DFT results

Rb2Se3 in Cmc21 was studied in r²SCAN+rVV10, where its electron mass (along a) equals 0.26 m_e, its electron mass (along c) equals 0.52 m_e and its electron mass (along b) equals 4.6 m_e.
PdCdCsF5 in Imma, No. 74 was studied in r²SCAN, where its electrons per atom (filled shells, Cs 5p) equals 6.0, its band centre from the valence band top (filled shells, Cs 5p) equals -7.18 eV, its electrons per atom (filled shells, Cd 4d) equals 9.9, its band centre from the valence band top (filled shells, Cd 4d) equals -7.34 eV, its electrons per atom (filled shells, Pd 4d) equals 8.4 and its band centre from the valence band top (filled shells, Pd 4d) equals -2.06 eV.
Within r²SCAN, GaCu3Y4 in R-3m, No. 166 is found to have a shear modulus of 33.8 GPa, a Young's modulus of 88.0 GPa, a Poisson ratio of 0.30, a density of 6.00 g/cm³, a hydrostatic bulk modulus of 73.2 GPa and a universal anisotropy index of 0.17.
Within r²SCAN, Zn2AuAgCu in Cmcm, No. 63 is found to have an electrons per atom (filled shells, Cu 3d) of 9.8, a band centre from the Fermi level (filled shells, Cu 3d) of -2.91 eV, an electrons per atom (filled shells, Ag 4d) of 9.9, a band centre from the Fermi level (filled shells, Ag 4d) of -5.31 eV, an electrons per atom (filled shells, Au 5d) of 9.8 and a band centre from the Fermi level (filled shells, Au 5d) of -5.29 eV.
Within r²SCAN, Pt2RhSc8 in C2/m, No. 12 is found to have a reflectance (450 nm) of 38 %, a reflectance (550 nm) of 47 %, a reflectance (633 nm) of 51 % and a reflectance (650 nm) of 51 %.
Y2Ba3O6 in I4/mmm, No. 139 was studied in r²SCAN + SOC, where its valence spin splitting equals 0.00 meV, its valence spin splitting coefficient α equals 0.00 eV Å, its conduction spin splitting equals 0.00 meV and its conduction spin splitting coefficient α equals 0.00 eV Å.
InPt2SrSi in P4/nmm, No. 129 was studied in r²SCAN, where its states at the Fermi level per eV per atom of its element (Sr 4d) equals 0.47, its states at the Fermi level per eV per atom of its element (Pt 5d) equals 0.30, its states at the Fermi level per eV per atom of its element (In 5s) equals 0.051, its states at the Fermi level per eV per atom of its element (In 5p) equals 0.63 and its states at the Fermi level per eV per atom of its element (Si 3p) equals 0.43.
C11H9CuIN3O in P-1, No. 2 was studied in r²SCAN+rVV10, where its mean electron effective mass equals 4.50 electron masses.
Be2ZnF6 in C2/c, No. 15 was studied in r²SCAN shifted to the HSE06 gap, where its refractive index at long wavelengths equals 1.38, its electronic permittivity equals 1.91, its refractive index at 589 nm equals 1.38, its birefringence at long wavelengths equals 0.006, its birefringence at 589 nm equals 0.006 and its Abbe number equals 130.
AuLaBa2O6 in Fm-3m, No. 225 was studied in r²SCAN, where its electron density of states mass equals 3.6 m_e, its effective density of conduction states at 300 K equals 1.7e+20 per cm³, its distance to the next conduction band equals 0.00 eV, its hole mass equals 4.5 m_e, its hole density of states mass equals 13 m_e and its effective density of valence states at 300 K equals 1.2e+21 per cm³.
Within HSE06, Ge5As2Te8 in P-3m1, No. 164 is found to have a theoretical least direct gap of 0.35 eV, a theoretical band gap with spin-orbit coupling of 0.10 eV and a theoretical least direct gap with spin-orbit coupling of 0.10 eV.
Co3FeY2 in P63/mmc, No. 194 was studied in r²SCAN, where its absorption of a small sphere in water (400 to 700 nm) equals 15 μm²/μm³ and its absorption of a small sphere in water (700 to 1350 nm) equals 4.4 μm²/μm³.
Within r²SCAN+rVV10, Cs8Br3Cl4F in C2/m, No. 12 is found to have a mean electron effective mass of 0.41 electron masses.
UScSr2S6 in P21/c, No. 14 was studied in r²SCAN, where its net magnetic moment equals 0.00 μB per atom.
TiFe3Bi3BaO12 in R3, No. 146 was studied in r²SCAN+U, where its mean electron effective mass equals 13.00 electron masses.
KBi3O4Br2 in Amm2 was studied in r²SCAN, where its volume equals 20.8 Å³ per atom.
Within r²SCAN shifted to the HSE06 gap, PbVOF5 in Pbcm is found to have a refractive index at 589 nm (along a) of 1.88, a refractive index at 589 nm (along b) of 1.86 and a refractive index at 589 nm (along c) of 1.83.
Co3FeHf4 in I4/mmm, No. 139 was studied in r²SCAN, where its absorption of a small sphere in water (400 to 700 nm) equals 10 μm²/μm³ and its absorption of a small sphere in water (700 to 1350 nm) equals 7.6 μm²/μm³.
InHf2P in R-3m, No. 166 was studied in r²SCAN, where its field gradient Vzz (Hf) equals 3.38 ×10²¹ V/m², its field gradient's asymmetry (Hf) equals 0.00, its quadrupole coupling size (Hf) equals 276 MHz, its highest NQR line (Hf) equals 59.1 MHz, its field gradient Vzz (In) equals -23.9 ×10²¹ V/m² and its field gradient's asymmetry (In) equals 0.00.
Within r²SCAN, Al8Cr4Sm in I4/mmm, No. 139 (remark: metallic, and in good metals electrons carry most of the heat) is found to have a bulk over shear modulus of 1.13, a longitudinal sound speed of 6.87 km/s, a transverse sound speed of 4.37 km/s, a mean sound speed of 4.81 km/s, a Debye temperature of 563 K and a minimum lattice thermal conductivity of 1.3 W/(m K).
C8H20Br4N2Pb in P21/c, No. 14 was studied in r²SCAN+rVV10, where its hole mass (along c) equals 0.44 m_e and its hole mass (along b) equals 0.45 m_e.
Te4O9 in R-3 was studied in r²SCAN+rVV10 shifted to the HSE06 gap, where its refractive index at long wavelengths equals 2.14, its electronic permittivity equals 4.59, its refractive index at 589 nm equals 2.22, its birefringence at long wavelengths equals 0.206, its birefringence at 589 nm equals 0.246 and its Abbe number equals 20.
Within HSE06, OsPbO3 in Fd-3m, No. 227 is found to have a sizes of the largest moments within atomic spheres (Os) of 1.07 μB.
In2Te2S in C2/m, No. 12 was studied in r²SCAN+rVV10, where its mean Bader charge (In) equals 1.01 e, its mean Bader charge (Te) equals -0.56 e and its mean Bader charge (S) equals -0.89 e.